crystal; case; functional; out-of-plane displacement of outer oxygen atoms (positive away from the slab centre) [angstrom]
(121)-oriented orthorhombic GdNiO₃ surface; top layer O, then 4 O and Gd; r2SCAN; -0.79